Simulation summary

Calculations on Ac₃Si₂O₇Cl₃ [P2₁, monoclinic] with r²SCAN yield a Si–O nearest-neighbor distance of 1.60 Å, an Ac–O nearest-neighbor distance of 2.42 Å and an Ac–Cl nearest-neighbor distance of 3.01 Å.